Computed values

Task: estimate the B3LYP-D4/C-PCM result for the third intermediate in the aqueous cleavage of the Si-O bond of Si(OH)3-OSi(OH)3 (a cluster model of SiO2) by water (helped by NH4⁺) (3 further explicit waters, etchant at 1 mol/L, associative path; at this point: adduct).
Answer: Si–O distance to the leaving group 2.062 Å

Task: estimate the RPBE ΔSCF on r²SCAN+rVV10 geometries result for an F atom (bonded to 3 Mo of the surface) of reacted SiF4 (split into F3Si (on Mo) and F (on Mo)) on bare Mo(110) (coverage 0.89 per nm²) (remark: its lab check passed, but had no case like this; other products may be lower).
Answer: BE(F 1s) relative to the Fermi edge with single-line experimental calibration 684.60 eV

Task: estimate the HSE06-D3(BJ)//r²SCAN+rVV10 with a CCSD(T) cluster correction result for the etch step (*O)SiF3 + COF2(g) → *OCOF + SiF4(g) (COF2 breaking the last Si-O back bond; once the site has reacted with 1 HF) on amorphous SiO2 surface with 4.1 fluorine atoms per square nanometer (at the Si that starts bonded to F at 1.56, F at 1.57, F at 1.57 and O at 1.61 Å, whose 1.61 Å bond breaks, 1.45 nm² cell) (remark: r2SCAN+rVV10 missed its lab check on barriers; one patch of a glass that a learned potential made; one site of one small amorphous model; the surface is metastable, as it has a lower form).
Answer: energy barrier from the adsorbed reactants to the transition state 1.56 eV, E(TS) − E(separated reactants) 1.36 eV, backward barrier from the surface-bound products 2.07 eV and overall reaction barrier, taken as the greatest climb from any state to a later one on the energy profile including desorption 1.56 eV

Task: estimate the PBEsol result for Pbca-HfO2 (antipolar orthorhombic polymorph) (clamped to the polar phase's (001) plane at 0% biaxial strain, in its own lowest orientation) (remark: not checked against measurements).
Answer: smallest of the three pseudocubic lattice parameters 4.996 Å, middle pseudocubic lattice parameter 5.018 Å and longest pseudocubic lattice parameter 5.228 Å

Task: estimate the PBEsol on rescaled r²SCAN geometries result for O at a vacancy trap on the Al sublattice of platinum dialuminide (space group Fm-3m) (O next to 3 Al, one Pt atom moved from its own site to a site of Al, including the vacancy's formation, O taken from H2O with release of H2, removed Al referred to the pure element) (remark: not checked against measurements).
Answer: solution energy without ZPE correction 2.43 eV and solution energy including r2SCAN zero-point energy 2.20 eV

Task: estimate the r²SCAN result for an In atom (bonded to 5 O; 2.96 Å from the defect) at interstitial H (charge -1; as H on metal; nearest metals Zn at 1.6 Å, Ga at 1.8 Å, In at 3.0 Å, In at 3.2 Å and Zn at 3.3 Å) in amorphous In-Ga-Zn oxide (In:Ga:Zn = 2:1:1) (remark: not checked against measurements; a learned potential made the glass; usually not the lowest form at this charge; without the cell's charged background, about 0.2 eV higher per unit of positive charge; with the core hole its sign may differ).
Answer: ΔEB(In 1s, initial state) with respect to the pristine-film In average -0.23 eV and initial-state ΔBE(In 1s) vs. the same atom without the defect 0.08 eV

Task: estimate the PBEsol result for Si replacing Hf in the TaN(001) / a-HfO2 / TaN(001) stack (2.4 Å from the electrode's outer plane at interface 1, at a site bonded to 1 N + 6 O, 8.0×10¹³ per cm²) (remark: one site in one model).
Answer: defect-to-electrode electron transfer (Bader charge analysis) 1.25 and Bader charge of the Si atom 3.16 e

Task: estimate the harmonic transition-state theory on optB88-vdW//rev-vdW-DF2 result for decomposition of adsorbed RhH(PF3) to adsorbed RhH and adsorbed PF3 on the Rh(111) surface (remark: the same calculation in rev-vdW-DF2 missed its lab check on barriers).
Answer: log10(k_rev/s⁻¹) at 300 °C, per site at unit coverages 12.0

Q: What does r²SCAN+rVV10//rev-vdW-DF2 give for Ni(acac) adsorbed on Al/Ni-terminated NiAl(110) (acac: acetylacetonate) (remark: the same calculation in rev-vdW-DF2 missed its lab check)?
A: The formation energy referenced to solid Ni and gas-phase CH4, H2O and H2 is 5.19 eV.

Task: estimate the HSE06 (partly with r²SCAN force constants) + T-matrix and Boltzmann transport result for a Sn dopant on a C site (SnC) in 3C-silicon carbide (space group F-43m) (neutral, 1e20 defects/cm³) (remark: the same calculation in r2SCAN missed its lab check; may not be converged in the phonon mesh).
Answer: lattice thermal conductivity κL at 200 K 231 W m-1 K-1, lattice thermal conductivity κL at 400 K 152 W m-1 K-1 and lattice thermal conductivity κL at 600 K 115 W m-1 K-1

Q: What does r²SCAN with HSE06 band edges give for a Sb dopant on an As site (SbAs) in ZB gallium(III) arsenide?
A: The single stable charge state of the dopant is 0.00 e.

Q: What does ωB97M-V/C-PCM//B3LYP-D4 give for the aqueous cleavage of the Si-C bond of Si(OH)3-CH2SiH3 (a cluster model of SiC or SiCO) by water (helped by NH3) (3 further explicit waters, etchant at 1 mol/L, associative path) (remark: this method missed its lab check)?
A: The relative Gibbs energy of the pre-reactive complex (25 °C, separated reactants as zero) is 22.7 kJ/mol, the relative Gibbs energy of TS1 (Si-O bond forming and H transfer, 25 °C, separated reactants taken as zero) is 70.2 kJ/mol, the free energy of the adduct intermediate relative to the isolated reactants at 25 °C is 63.2 kJ/mol, the relative free energy of TS2 at 25 °C (Si-C cleavage and H transfer, separated reactants taken as zero) is 135.5 kJ/mol and the Gibbs free energy of the product complex relative to the separated reactants at 25 °C is -70.9 kJ/mol.

Task: estimate the r²SCAN+rVV10 with HSE06 band edges + a hydrogenic model with r²SCAN's band mass result for interstitial Au (Au_i) in zinc-blende indium(III) arsenide (in the growth that favours it most, with chemical potentials relative to the elements of 0 eV for Au) (remark: a lower state may be missing; not checked against measurements).
Answer: energy of formation for net charge 0 with the electron chemical potential at the VBM 1.49 eV

Task: estimate the r²SCAN ΔSCF on HSE06 geometries result for a Si atom (bonded to 3 O at 1.61 to 1.63 Å and 1 Si at 2.32 Å; 0.5 Å into the Si0.5Ge0.5 from the interface) in a stack of SiO2 on Si0.5Ge0.5(001) pseudomorphic to Si (remark: atoms' shifts narrowly missed their lab check; one small model of the interface; the alloy is an ordered stand-in; the frozen core made Si's shifts 12% too large in test molecules).
Answer: Si 2p binding energy shift relative to the average inside the Si0.5Ge0.5 layer 2.22 eV

Q: What does rev-vdW-DF2//r²SCAN+rVV10 give for the etch step *TiCl + HCl(g) → *TiCl-Cl + H (on 1 O) (HCl splitting its H-Cl bond) on chlorinated rutile TiO2(110) (2.6 terminal Cl/nm², 2.6 bridging Cl/nm²) (1.15 nm² cell) (remark: not checked against measurements; a higher saddle may lie on the way; includes the strain of a crowded layer; other bonds change too; sensitive to the slab's thickness; the product isn't quite the equation's; the saddle covers only a later part of the step; the saddle covers only part of the step)?
A: The reverse activation barrier, Ea,rev is 0.43 eV.

Q: What does binary-encounter-Bethe (BEB) theory on Hartree-Fock orbitals with an ωB97M-V threshold give for gaseous Si(OMe)3(OiPr) (name: isopropoxytrimethoxysilane) (remark: not checked against measurements)?
A: The total ionisation cross section σ_ion for 100 eV electrons is 23.6 Å², the total ionisation cross section σ_ion for 200 eV electrons is 19.5 Å², the total ionisation cross section σ_ion for 500 eV electrons is 11.8 Å² and the total ionisation cross section σ_ion for 1000 eV electrons is 7.23 Å².